First-principles data

## ordered GaSe0.5S0.5, 2D sheet
DFT-LDA results
electron affinity: 3.85 eV